Calculated properties

With DFT-HSE06, we obtain for bismuth at a substitutional site (Bi_Si) in Si (charge 0, spin 1/2, about Td symmetry, nucleus: Bi with 4 Si at 2.63 Å, part of the defect, 2.63 Å from the atom with the most spin) (remark: the cell is far too small for this state; the isotropic part lacks core polarization) a smallest-magnitude principal value of the ²⁰⁹Bi hyperfine tensor of 3286 MHz, a bismuth-209 hyperfine principal value, middle by magnitude of 3286 MHz and a ²⁰⁹Bi hyperfine coupling, principal component largest in absolute value of 3286 MHz.